Compound; Space group; Case; Method; Theoretical smallest direct gap [eV]; lab value
Bi2InSbS2Te4; Pm, no. 6; isolated sheet, number of layers: 3; vdW-DF-cx; 0.508; -
wurtzite HgSe; P63mc, no. 186; (11-20) facet, 6.5 Å slab; DFT (LDA); 1.083; bulk HgSe (F-43m): band gap 0.0 eV (zero-gap material)